With DFT-HSE06, we obtain for a substitutional In atom in c-Si (charge 0, spin 1/2, about Cs symmetry, nucleus: Si with 4 Si at 2.35 to 2.36 Å, 3.71 Å from the atom with the most spin, mean of 2 alike) (remark: the cell is far too small for this state; the isotropic part lacks core polarization) a smallest-magnitude principal value of the ²⁹Si hyperfine tensor of -1.12 MHz, a middle principal silicon-29 HFC value by magnitude of -1.41 MHz and a ²⁹Si HF tensor principal value A_ii (largest in magnitude) of -14.7 MHz. Calculations on Au substituting for Si in beta-N4Si3 in P63/m (charge 0, spin 1/2, about C1 symmetry, nucleus: Si with 4 N at 1.69 to 1.74 Å, 1.69 Å from the atom with the most spin, the lower in isotropic coupling's size of 2 such) with DFT-HSE06 (remark: the ground state is unsure; the isotropic part lacks core polarization) yield a smallest-magnitude principal value of the ²⁹Si hyperfine tensor of 8.47 MHz, a middle principal silicon-29 HFC value by magnitude of 12.9 MHz and a ²⁹Si HF tensor principal value A_ii (largest in magnitude) of 13.4 MHz. Calculations on N substituting for C next to F substituting for C in 4H-CSi (4H polytype, charge +1, spin 1/2, on the hexagonal site of C and the quasi-cubic site of C, about C1 symmetry, nucleus: Si with 3 C at 1.87 to 1.99 Å, 3.11 Å from the atom with the most spin) with DFT-HSE06 (remark: this charge is never the stable one; rough, as it's sensitive to the k-mesh; the isotropic part lacks core polarization) yield a smallest-magnitude principal value of the ²⁹Si hyperfine tensor of 34.3 MHz, a middle principal silicon-29 HFC value by magnitude of 44.3 MHz and a ²⁹Si HF tensor principal value A_ii (largest in magnitude) of 53.2 MHz. Calculations on interstitial Si in zinc-blende SiGe in F-43m (an ordered alloy, charge -1, spin 1/2, about C1 symmetry, nucleus: Si with 4 Si at 2.35 to 2.46 Å and 1 Ge at 2.53 Å, part of the defect, 2.53 Å from the atom with the most spin) with DFT-HSE06 (remark: the state is in doubt; probably depends on the cell's size; the isotropic part lacks core polarization) yield a smallest-magnitude principal value of the ²⁹Si hyperfine tensor of 26.2 MHz, a middle principal silicon-29 HFC value by magnitude of 26.6 MHz and a ²⁹Si HF tensor principal value A_ii (largest in magnitude) of 28.6 MHz. With DFT-HSE06, we obtain for Cu substituting for Si in N2OSi2 in Cmc21 (charge +1, spin 2, about C1 symmetry, nucleus: Si with 1 O at 1.61 Å and 3 N at 1.70 to 1.76 Å, 3.0 Å from the atom with the most spin) (remark: the isotropic part lacks core polarization) a smallest-magnitude principal value of the ²⁹Si hyperfine tensor of 7.53 MHz, a middle principal silicon-29 HFC value by magnitude of 7.86 MHz and a ²⁹Si HF tensor principal value A_ii (largest in magnitude) of 8.25 MHz. Calculations on C in an interstitial position in low quartz (O2Si) (charge +1, spin 1/2, about C1 symmetry, nucleus: Si with 3 O at 1.58 Å and 1 C at 1.97 Å, 2.69 Å from the atom with the most spin) with DFT-HSE06 (remark: a lower, rearranged state exists; the isotropic part lacks core polarization) yield a smallest-magnitude principal value of the ²⁹Si hyperfine tensor of -150 MHz, a middle principal silicon-29 HFC value by magnitude of -150 MHz and a ²⁹Si HF tensor principal value A_ii (largest in magnitude) of -199 MHz. Calculations on a vacancy of Si in HfSiO4 in I41/amd (charge -2, spin 1, about C2 symmetry, nucleus: Si with 4 O at 1.62 to 1.63 Å, 3.4 Å from the atom with the most spin, mean of 2 alike) with DFT-HSE06 (remark: this charge is never the stable one; the isotropic part lacks core polarization) yield a smallest-magnitude principal value of the ²⁹Si hyperfine tensor of 0.32 MHz, a middle principal silicon-29 HFC value by magnitude of -0.32 MHz and a ²⁹Si HF tensor principal value A_ii (largest in magnitude) of 0.53 MHz.